Crystal	Space group	System	Theory	Remark	Result
Hf2Bi	I4/mmm	(001) surface plane, sites: 1	RPA, on RPBE's structures	relaxed again to a volume 8% larger than its try's	adsorption energy of H in the RPA 0.05 eV; adsorption energy of Cl in the RPA -2.02 eV; adsorption energy of H less that of Cl in the RPA 2.07 eV
body-centered cubic Nb	-	(110) surface plane, sites: 1	RPA, on RPBE's structures	-	adsorption energy of H in the RPA -0.90 eV
Rh3Zn2Ga	Cmmm	(010) surface plane	RPA, on RPBE's structures	-	adsorption energy of H in the RPA -0.62 eV
Li5FePd6	Immm	(001) surface plane	RPA, on RPBE's structures	-	adsorption energy of H in the RPA -0.47 eV